* amorphous InGaZnO4 (cooled at 270 K/ps), O atom (bonded to 1 In, 1 Ga and 1 Zn; 3.66 Å from the defect) at interstitial H (charge +1; as a hydroxyl; nearest metals Zn at 2.3 Å, In at 2.6 Å, Ga at 2.6 Å, Zn at 2.7 Å and In at 3.0 Å): HSE06 on r2SCAN geometries (remark: such values missed their lab check; a learned potential made the glass) electric quadrupole coupling constant C_Q of the O-17 nucleus 5.54 MHz
* amorphous In-Ga-Zn oxide (In:Ga:Zn = 1:4:1), O atom (bonded to 2 Ga and 1 Zn; 3.13 Å from the defect) at an O vacancy holding one H (charge +1; as H on metal; the missing O was bonded to 1 In and 2 Ga; nearest metals Ga at 1.7 Å, Ga at 1.9 Å, In at 2.2 Å, Ga at 3.4 Å and In at 3.4 Å): LAK on r2SCAN geometries (remark: such values missed their lab check; a learned potential made the glass; the sign means little, as η is near 1) electric quadrupole coupling constant C_Q of the O-17 nucleus -3.62 MHz
* non-crystalline In–Ga–Zn oxide with [In]:[Ga]:[Zn] = 2:2:1, O atom (bonded to 3 In and 1 Zn; 3.68 Å from the defect) at interstitial H (charge -1; as H on metal; nearest metals Ga at 1.7 Å, Zn at 1.7 Å, In at 3.0 Å, Ga at 3.0 Å and In at 3.2 Å): HSE06 on r2SCAN geometries (remark: such values missed their lab check; a learned potential made the glass; usually not the lowest form at this charge; includes a lasting rearrangement of the glass) electric quadrupole coupling constant C_Q of the O-17 nucleus -2.09 MHz
* non-crystalline In–Ga–Zn oxide with [In]:[Ga]:[Zn] = 1:3:6, O atom (bonded to 2 In and 2 Zn; 2.82 Å from the defect) at interstitial H (charge +1; as a hydroxyl; nearest metals Zn at 2.4 Å, Zn at 2.5 Å, Zn at 2.6 Å, Zn at 2.8 Å and Zn at 2.9 Å): DFT-r2SCAN (remark: such values missed their lab check; a learned potential made the glass; includes a lasting rearrangement of the glass) electric quadrupole coupling constant C_Q of the O-17 nucleus 2.72 MHz, EFG asymmetry parameter η 0.69
* amorphous In-Ga-Zn oxide (In:Ga:Zn = 3:1:2), O atom (bonded to 3 In and 1 Zn; 2.41 Å from the defect) at an O vacancy (charge +2; the missing O was bonded to 2 In and 1 Zn; nearest metals Zn at 2.0 Å, In at 2.3 Å, In at 2.6 Å, Ga at 3.2 Å and Zn at 3.3 Å): HSE06 on r2SCAN geometries (remark: such values missed their lab check; a learned potential made the glass) electric quadrupole coupling constant C_Q of the O-17 nucleus 3.01 MHz
* non-crystalline In-Ga oxide of metal composition In:Ga = 3:1, O atom (bonded to 2 In and 1 Ga; 2.42 Å from the defect) at interstitial H (charge -1; as a hydroxyl; nearest metals Ga at 2.5 Å, In at 2.6 Å, In at 2.9 Å, Ga at 3.0 Å and In at 3.1 Å): LAK on r2SCAN geometries (remark: such values missed their lab check; a learned potential made the glass; metals trap two of the electrons, and in HSE06 such forms are almost never as stable as charge +1) electric quadrupole coupling constant C_Q of the O-17 nucleus 4.20 MHz
* non-crystalline In-Zn oxide of metal composition In:Zn = 1:3, O atom (bonded to 3 In; to 4 In without the defect; 2.76 Å from the defect) at an O vacancy holding two H (charge +2; as one H on metal and a hydroxyl; the missing O was bonded to 2 In and 2 Zn; nearest metals Zn at 1.8 Å, Zn at 2.3 Å, In at 2.5 Å, In at 2.6 Å and Zn at 2.8 Å): LAK on r2SCAN geometries (remark: such values missed their lab check; a learned potential made the glass) electric quadrupole coupling constant C_Q of the O-17 nucleus 3.86 MHz
* non-crystalline In–Ga–Zn oxide with [In]:[Ga]:[Zn] = 5:1:6, O atom (bonded to 1 Ga and 2 Zn at 1.82 to 1.99 Å), defect-free, quenched sample 2: r2SCAN with semicore states (remark: such values missed their lab check; a learned potential made the glass) electric quadrupole coupling constant C_Q of the O-17 nucleus -2.85 MHz
* amorphous Ga<sub>2</sub>O<sub>3</sub>, O atom (bonded to 3 Ga; 2.94 Å from the defect) at an O vacancy (charge 0; the missing O was bonded to 3 Ga; nearest metals Ga at 1.5 Å, Ga at 1.7 Å, Ga at 2.2 Å, Ga at 3.3 Å and Ga at 3.5 Å): DFT-r2SCAN (remark: such values missed their lab check; a learned potential made the glass) electric quadrupole coupling constant C_Q of the O-17 nucleus 5.13 MHz, EFG asymmetry parameter η 0.40
* non-crystalline In–Ga–Zn oxide with [In]:[Ga]:[Zn] = 1:3:2, O atom (bonded to 1 Ga and 3 Zn; 2.98 Å from the defect) at an O vacancy holding two H (charge +2; as one H on metal and a hydroxyl; the missing O was bonded to 1 In, 1 Ga and 2 Zn; nearest metals Ga at 1.7 Å, Zn at 2.1 Å, Zn at 2.3 Å, In at 2.8 Å and Ga at 3.5 Å): LAK on r2SCAN geometries (remark: such values missed their lab check; a learned potential made the glass) electric quadrupole coupling constant C_Q of the O-17 nucleus 2.76 MHz
* non-crystalline In–Ga–Zn oxide with [In]:[Ga]:[Zn] = 4:2:3, O atom (bonded to 2 In and 2 Zn; 3.84 Å from the defect) at interstitial H (charge -1; as a hydroxyl; nearest metals Zn at 2.3 Å, Ga at 2.5 Å, Zn at 2.6 Å, In at 2.8 Å and Zn at 2.9 Å): DFT-r2SCAN (remark: such values missed their lab check; a learned potential made the glass; it may ionize in a larger cell; metals trap two of the electrons, and in HSE06 such forms are almost never as stable as charge +1; includes a lasting rearrangement of the glass) electric quadrupole coupling constant C_Q of the O-17 nucleus 2.38 MHz, EFG asymmetry parameter η 0.33
* non-crystalline In-Zn oxide of metal composition In:Zn = 1:5, O atom (bonded to 1 In and 3 Zn; 3.22 Å from the defect) at an O vacancy holding one H (charge -1; as H on metal; the missing O was bonded to 3 In; nearest metals In at 2.1 Å, In at 2.1 Å, In at 2.3 Å, In at 3.5 Å and Zn at 3.5 Å): LAK on r2SCAN geometries (remark: such values missed their lab check; a learned potential made the glass; it may ionize in a larger cell; metals trap two of the electrons, and in HSE06 such forms are almost never as stable as charge +1) electric quadrupole coupling constant C_Q of the O-17 nucleus 2.63 MHz
* non-crystalline In–Ga–Zn oxide with [In]:[Ga]:[Zn] = 1:2:1, O atom (bonded to 1 In and 2 Ga at 1.83 to 2.18 Å), defect-free, quenched sample 3: DFT-r2SCAN (remark: such values missed their lab check; a learned potential made the glass) electric quadrupole coupling constant C_Q of the O-17 nucleus 5.25 MHz, EFG asymmetry parameter η 0.30
* amorphous In-Ga oxide (In:Ga = 1:5), O atom (bonded to 1 In and 2 Ga; 3.72 Å from the defect) at an O vacancy (charge 0; the missing O was bonded to 3 Ga; nearest metals Ga at 1.4 Å, Ga at 1.5 Å, Ga at 2.3 Å, Ga at 2.7 Å and Ga at 3.4 Å): HSE06 on r2SCAN geometries (remark: such values missed their lab check; a learned potential made the glass; includes a lasting rearrangement of the glass) electric quadrupole coupling constant C_Q of the O-17 nucleus 5.05 MHz
* non-crystalline In-Zn oxide of metal composition In:Zn = 1:1, O atom (bonded to 2 In and 2 Zn at 1.97 to 2.19 Å), defect-free, quenched sample 1: DFT-r2SCAN (remark: such values missed their lab check; a learned potential made the glass) electric quadrupole coupling constant C_Q of the O-17 nucleus -1.15 MHz, EFG asymmetry parameter η 0.25
* non-crystalline In–Ga–Zn oxide with [In]:[Ga]:[Zn] = 2:1:2, O atom (bonded to 1 In and 2 Ga at 1.83 to 2.37 Å), defect-free, quenched sample 3: LAK on r2SCAN geometries (remark: such values missed their lab check; a learned potential made the glass) electric quadrupole coupling constant C_Q of the O-17 nucleus 5.20 MHz
* non-crystalline In-Zn oxide of metal composition In:Zn = 2:1, O atom (bonded to 2 In and 1 Zn; 3.12 Å from the defect) at an O vacancy (charge +2; the missing O was bonded to 3 In; nearest metals In at 2.2 Å, In at 2.2 Å, In at 2.8 Å, In at 3.3 Å and In at 3.6 Å): DFT-r2SCAN (remark: such values missed their lab check; a learned potential made the glass; includes a lasting rearrangement of the glass) electric quadrupole coupling constant C_Q of the O-17 nucleus 4.98 MHz, EFG asymmetry parameter η 0.46
* amorphous In-Ga-Zn oxide (In:Ga:Zn = 2:1:1), O atom (bonded to 2 In and 1 Ga; 2.94 Å from the defect) at an O vacancy (charge +2; the missing O was bonded to 1 In and 2 Ga; nearest metals Ga at 2.3 Å, In at 2.5 Å, Ga at 2.6 Å, In at 3.1 Å and In at 3.6 Å): HSE06 on r2SCAN geometries (remark: such values missed their lab check; a learned potential made the glass) electric quadrupole coupling constant C_Q of the O-17 nucleus 3.62 MHz
* non-crystalline In–Ga–Zn oxide with [In]:[Ga]:[Zn] = 10:1:1, O atom (bonded to 2 In and 1 Ga at 1.86 to 2.15 Å), defect-free, quenched sample 2: DFT-r2SCAN (remark: such values missed their lab check; a learned potential made the glass) electric quadrupole coupling constant C_Q of the O-17 nucleus 4.10 MHz, EFG asymmetry parameter η 0.43
* non-crystalline In-Ga oxide of metal composition In:Ga = 1:2, O atom (bonded to 2 In and 2 Ga; 3.10 Å from the defect) at an O vacancy (charge +2; the missing O was bonded to 2 In and 1 Ga; nearest metals Ga at 2.1 Å, In at 2.4 Å, In at 2.7 Å, Ga at 3.0 Å and Ga at 3.4 Å): HSE06 on r2SCAN geometries (remark: such values missed their lab check; a learned potential made the glass) electric quadrupole coupling constant C_Q of the O-17 nucleus -2.29 MHz
* non-crystalline In-Zn oxide of metal composition In:Zn = 5:1, O atom (bonded to 3 In and 1 Zn; 2.63 Å from the defect) at an O vacancy holding two H (charge +2; as one H on metal and a hydroxyl; the missing O was bonded to 4 In and 1 Zn; nearest metals Zn at 2.0 Å, In at 2.3 Å, In at 2.6 Å, In at 2.7 Å and In at 2.8 Å): LAK on r2SCAN geometries (remark: such values missed their lab check; a learned potential made the glass) electric quadrupole coupling constant C_Q of the O-17 nucleus -1.76 MHz
* non-crystalline In–Ga–Zn oxide with [In]:[Ga]:[Zn] = 5:1:3, O atom (bonded to 3 In and 1 Zn; 3.40 Å from the defect) at interstitial H (charge -1; as H on metal; nearest metals In at 1.9 Å, In at 1.9 Å, In at 2.5 Å, In at 2.8 Å and Zn at 3.3 Å): DFT-r2SCAN (remark: such values missed their lab check; a learned potential made the glass; usually not the lowest form at this charge) electric quadrupole coupling constant C_Q of the O-17 nucleus -3.53 MHz, EFG asymmetry parameter η 0.39
* non-crystalline Ga-Zn oxide of metal composition Ga:Zn = 5:1, O atom (bonded to 3 Ga at 1.83 to 1.97 Å), defect-free, quenched sample 1: DFT-r2SCAN (remark: such values missed their lab check; a learned potential made the glass) electric quadrupole coupling constant C_Q of the O-17 nucleus 3.40 MHz, EFG asymmetry parameter η 0.41
* non-crystalline In–Ga–Zn oxide with [In]:[Ga]:[Zn] = 1:1:4, O atom (bonded to 1 Ga and 3 Zn; 3.36 Å from the defect) at interstitial H (charge -1; as H on metal; nearest metals Zn at 1.7 Å, Zn at 1.8 Å, Zn at 2.2 Å, Zn at 2.7 Å and Zn at 2.9 Å): LAK on r2SCAN geometries (remark: such values missed their lab check; a learned potential made the glass; usually not the lowest form at this charge) electric quadrupole coupling constant C_Q of the O-17 nucleus 2.57 MHz